Computed values

| Crystal | Space group | Case | Functional | Average DOS within approximately ±0.2 eV of the Fermi level [states/eV per atom] | Spin polarization near E_F [%] | Maximum spin magnetic moment on a single atom [Bohr magnetons] |
|---|---|---|---|---|---|---|
| CoPt4Ni4 | I4/mmm | (100) surface, 11.9 Å film | HISS | 0.282 | -14.95 | 2.531 |